DFT-r2SCAN gives the (110) facet of tetragonal Be1 Sb2 Sn1 in I-42d, #122 (film 6.4 angstroms in thickness) an average nearest-neighbour interatomic distance of 2.506 Å, a film thickness t from the outermost nuclear positions of 5.006 Å and a min. internuclear distance of 2.393 Å.

DFT-HSE06 predicts that the (11-20) surface of ScIn3GaN5 in R3m (5.2 Å film) has an average nearest-neighbour interatomic distance of 2.000 Å, a film thickness t from the outermost nuclear positions of 3.657 Å and a min. internuclear distance of 1.848 Å.